Calculated properties

Formula & Method & Remark & Shortest bond from adsorbate Hf to surface N [Å] & Shortest bond from adsorbate Hf to surface Hf [Å] & Shortest bond from adsorbate Br to surface Hf [Å] & Shortest bond from adsorbate N to surface Hf [Å] & Longest Hf-Br bond length within the adsorbate [Å] & Br-H bond length within the adsorbate [Å] \\
\hline
Hf(HBr)NBr3 adsorbed on Hf/N-terminated HfN(100) & rev-vdW-DF2 & the program warned about an electronic state & 2.20 & 3.02 & 2.75 & 1.98 & 2.97 & 1.44 \\